* rutile cell of 8 TiO₂ formula units in which zirconium replaces 1 of the titanium atoms, (001)-oriented film under 0% epitaxial strain, C2/m symmetry, axes of the ideal rutile cell, a ≤ b: LDA (remark: the same calculation in r2SCAN+rVV10 missed its lab check; r2SCAN+rVV10 missed a lab check of how strain shifts anatase's soft mode; undoped rutile TiO2 comes out much too soft) ω_soft (E ∥ a) 51 cm-1, soft-mode frequency along the b axis 51 cm-1, soft-mode frequency (E ∥ c) 87 cm-1, relative contribution of the soft mode to the lattice dielectric constant along a 0.31, soft-mode fraction of the ionic dielectric constant along b 0.31, soft-mode dielectric strength normalised to the sum over all polar phonons (E ∥ c) 0.49
* the gas-phase dissociation Ta(NEt2)3 → Ta(NEt2)2 + NEt2: r2SCAN-D4//ωB97X-D3(BJ) (remark: not checked against measurements) dissociation energy at 0 K 3.40 eV
* CsCl-type LiHg (Pm-3m, No. 221), crystal structure from r2SCAN: r2SCAN+SOC specific Sharvin conductance, (001) plane 0.744 ×10¹⁵ S/m², specific Sharvin conductance, (110) plane 0.792 ×10¹⁵ S/m², specific Sharvin conductance, (111) plane 0.837 ×10¹⁵ S/m²
* unsupported 8-cation-layer HfO₂ (110) slab cleaved from the monoclinic P21/c phase, Cl substituted for O at 2 Cl per O, 1 O replaced per 38 Å² on each face: PBEsol on r2SCAN+rVV10 geometries (remark: not checked against measurements) surface energy (mean of both faces, relative to the crystal and free HCl and H2O at 0 K) 0.66 J m⁻², total energy referenced to the monoclinic (P21/c) bulk crystal and isolated HCl and H₂O at T = 0 K 194.0 meV per cation, substitution energy per O replaced with 2 Cl, relative to the clean slab, with HCl as reactant and H₂O as by-product (negative if exothermic) -2.064 eV, absolute vacuum-level difference between the two surfaces 0.00 eV
* NiSi₂ (nickel disilicide), {100}-microfaceted close-packed step (A step) on the (111) surface, fluorite-type, no reconstruction, one-trilayer-high step from the (335) vicinal surface, 12.1 Å wide terraces with full Si-Ni-Si termination, edge termination ranked third in stability by PBEsol at the midpoint of the chemical potential range, minimum coordination number 4 (on Ni), Si-deficient by 1 atom per period with respect to the crystal and its terraces: r2SCAN+rVV10 on rescaled PBEsol geometries (remark: rough, as it depends on the slab's thickness; such dipoles came out smaller than the few measured ones) step dipole moment per repeat unit (positive when it reduces the work function) 0.091 D
* α-cristobalite SiO2(101) with 4.9 single silanols per nm², Hf atom (in H5HfO3Si; bonded to 3 O, and to 2 O of the surface) of the adsorbed product of the step Hf-O-H* + SiH3(NiPr2) → Hf-O-SiH3* + HNiPr2 (earlier: HfCl4 binds at O-H and loses Cl as HCl, then H2O replaces the grafted group's Cl with OH, releasing HCl (three times)), coverage 0.61 per nm²: HSE06 ΔSCF on r2SCAN+rVV10 geometries (remark: not checked against measurements; the product may have lower forms; less sure for a transition metal in a compound) Hf 4f7/2 core-level shift with respect to Hf bound to 4 Cl atoms in gaseous HfCl₄ -1.49 eV
* a-InGaZnO₄ at a low density of 5.53 g/cm³, In atom (bonded to 5 O; 3.93 Å from the defect) at an O vacancy (charge +2; the missing O was bonded to 3 Ga and 1 Zn; nearest metals Ga at 2.1 Å, Zn at 2.3 Å, Ga at 2.4 Å, Ga at 2.4 Å and Ga at 3.1 Å): r2SCAN (remark: not checked against measurements; a learned potential made the glass; without the cell's charged background, about 0.2 eV higher per unit of positive charge; with the core hole its sign may differ) initial-state ΔBE(In 1s) vs. the In mean in the defect-free film -0.03 eV, In 1s binding energy shift in the initial-state approximation, relative to the same atom without the defect 0.36 eV
* Pt(MeCp)Me3 adsorbed on AlN(0001), with NH2 on three in four of the top Al atoms and NH3 on the rest, 1.00 intact molecules per nm²: r2SCAN+rVV10 (remark: the slab has an unscreened polarization field) substrate deformation energy E_def,sub 0.01 eV, energy cost of distorting the adsorbate from its free geometry to its adsorbed geometry 0.02 eV, adsorbate-slab interaction energy, excluding deformation energies -0.63 eV, non-local van der Waals contribution to the adsorption energy -0.44 eV